Computed values

| Crystal | Space group | System | Functional | Result |
|---|---|---|---|---|
| triclinic Sc2AlIn3N6 | P1 | -0.75% biaxial strain in the (010) plane | CHGNet 0.3.0 (machine-learned potential) | strain energy 0.614 meV atom⁻¹; avg. in-plane stress (+ = tension) -0.899 GPa |
| rhombohedral MgZnO2 | R-3m | +1% uniaxial strain along [0001] | DFT (PBEsol) | strain energy 0.751 meV atom⁻¹; uniaxial tensile stress (negative in compression) 2.750 GPa |
| MgZn4O5 | I-4 | -1% biaxial strain in the (001) plane | rigid-ion Morse (force field) | strain energy 0.591 meV atom⁻¹; avg. in-plane stress (+ = tension) -0.828 GPa |
| ferroelectric LiTaO3 | - | -4.5% biaxial strain in the (0001) plane, other dimensions held | DFT (PBEsol) | strain energy 44.58 meV atom⁻¹; avg. in-plane stress (+ = tension) -16.00 GPa |
| Mg2ZnO3 | P3m1 | +1.6% biaxial strain in the (0001) plane | rigid-ion Morse (force field) | strain energy 2.110 meV atom⁻¹; avg. in-plane stress (+ = tension) 1.481 GPa |
| WMoN2 | Imm2 | +0.5% uniaxial strain along [100] | DFT (r2SCAN) | strain energy 0.410 meV atom⁻¹; uniaxial tensile stress (negative in compression) 2.585 GPa |
| rhombohedral Na4LiF5 | R-3m | +0.5% uniaxial strain along [0001] | SevenNet-l3i5 (machine-learned potential) | strain energy 0.066 meV atom⁻¹; uniaxial tensile stress (negative in compression) 0.360 GPa |
| orthorhombic CoB | Pnma | -2.4% uniaxial strain along [100] | DFT-LDA | strain energy 4.544 meV atom⁻¹; uniaxial tensile stress (negative in compression) -8.410 GPa |
| SnGeSb4Se8 | Cm | +3% biaxial strain in the (010) plane, other dimensions held | PET-OMat-S (machine-learned potential) | strain energy 3.849 meV atom⁻¹; avg. in-plane stress (+ = tension) 0.569 GPa |
| monoclinic Bi2Sb2Se3STe2 | Pm | +1.5% shear strain between [100] and [010] | PET-OMAD-S+D3(BJ) (machine-learned potential) | strain energy 0.481 meV atom⁻¹; shear stress τ 0.398 GPa |
| Bi2Sb4SeTe8 | Cm | +4.5% biaxial strain in the (100) plane | PBE+D3(BJ) | strain energy 17.53 meV atom⁻¹; avg. in-plane stress (+ = tension) 1.725 GPa |
| Y2ScInN4 | P2/m | -1.5% biaxial strain in the (010) plane | DFT-LDA | strain energy 7.290 meV atom⁻¹; avg. in-plane stress (+ = tension) -6.221 GPa |